DFT results

Formula	Case	Functional	Remark	Energy of the substitutional Ti above the most stable state of Ti there [eV]	Energy of the Ti interstitial or interstitialcy above the most stable state of Ti there [eV]
Ti diffusion along the coincidence interface of Mo(110) with Si-terminated 3C-SiC(111)	matched at 6:5 surface cells, rotated by 19.5°, SiC strained by 2.3% and 0.2%	RPBE	the same calculation in r2SCAN missed its lab check; an idealized interface	0.00	1.69